First-principles data

1. WS₃ (Pm3̄m, No. 221): GFN1-xTB (tight binding) DOS at the Fermi level 0.479 states/eV per atom, average Fermi velocity 2.152 10⁵ m/s, total-energy difference E − E_P6/mmm -2.66 meV atom⁻¹
2. CaCdF₄ (P4/mmm, No. 123), lattice parameters set to CaMgF₄ values: DFT (LDA) calculated direct band gap 4.773 eV
3. ScAlO₃ (R32, No. 155), external pressure of 4 GPa: DFT (LDA) average electron effective mass 1.78 m_0
4. VS₂, sheet: DFT-PBE (remark: doubtful) electronic density of states near the Fermi level (within about 0.2 eV) 0.726 states/eV per atom, maximum atom-resolved spin moment 0.156 μ_B